Calculated properties

Ca2RuH6 [Fm-3m], (111) surface, 8.2 Å film by HSE06 → theoretical direct band gap 3.968 eV
triclinic H4 Na2 Ni1 O10 Se2 [P-1] by LDA → maximum local spin moment 1.575 μ_B
orthorhombic Fe1 Ni5 [Cmmm], (010) facet, 20.8 Å thick layer by PBEsol → theoretical band-gap energy 0.00 eV
monoclinic S2 Te2 Y3 [C2/m], (001) facet, 7.2 Å thick layer by HSE06 (remark: doubtful: it includes the strain energy of another functional's geometry) → surface energy per unit area 0.38 J/m2
tetragonal ordered Mg0.75Zn0.25Se [I-42m] by LDA → enthalpy of formation -1.09 eV atom⁻¹
rhombohedral Co4 Ni2 Pt1 [R3m] by PBEsol → enthalpy of formation 0.06 eV atom⁻¹
tetragonal ordered Ga0.25Al0.75As [I-42m], neutral Ga-on-Al antisite (site 2 of 2), 32 atoms per supercell, pure elements as reference by MACE-MPA-0 (machine-learned potential) → formation energy E_f 0.25 eV
Au2Rh2Ge2Se7S [Cm] by MACE-MPA-0 (machine-learned potential) → polycrystalline shear wave velocity 1.715 km s⁻¹, Debye temperature (elastic) 206.0 K
trigonal Ga8 S1 Se6 Te1 [P3m1] by r²SCAN+D3(BJ) → lattice parameter a 3.776 Å, cell length c 32.26 Å
tetragonal Al2 Ni2 Y1 [I4/mmm], (100) facet, 3.9 Å thick layer by PBEsol → work function 4.13 eV
tetragonal Pt1 Rh1 Sc1 Sn1 [I-4m2], (100) facet, 4.2 Å thick layer by r²SCAN+D3(BJ) → density of states N(E) averaged over approximately EF ± 0.2 eV 0.440 states/eV per atom
triclinic Cl3 Cs1 Ga1 [P-1], (010) facet, 6.6 Å thick layer by PBEsol → surface energy per unit area 0.09 J/m2
tetragonal Cd2 Hg1 Te4 Zn1 [P-42m] by HSE06 → theoretical band-gap energy 1.17 eV
tetragonal Ag2 Rh1 Zn5 [I4/mmm], (100) facet, 9.8 Å thick layer by LDA → work function 4.36 eV
body-centered tetragonal Ga, (100) facet, 11.2 Å thick layer by r2SCAN → surface energy per unit area 0.52 J/m2 [lab value: Ga (Cmce): mean surface energy = 0.77 J/m² (293 K)]
tetragonal Br2 H1 K1 [I4/mcm], substitutional S impurity at the Br site, 1 out of 16 by optB86b-vdW (remark: doubtful: it includes the strain energy of another functional's geometry) → substitution energy E_sub 2.33 eV